| Formula | Space group | System | Theory | Remark | Result |
|---|---|---|---|---|---|
| K5CoSeO2 | #123 | - | r2SCAN50 | - | calculated gap between filled and empty levels 4.005 eV; largest spin moment on one atom 2.070 μB |
| ordered Si0.5Ge0.375Sn0.125 | #35 | cobalt atom occupying a silicon lattice site (next to 1 Ge, 2 Si and 1 Sn), substituted fraction x = 1/16 | HSE | doubtful: the moment doesn't fit the electron count, so bands are partly filled on this k-mesh | calculated gap between filled and empty levels 0.000 eV; net spin moment of the cell 1.502 μB; largest spin moment on one atom 1.856 μB |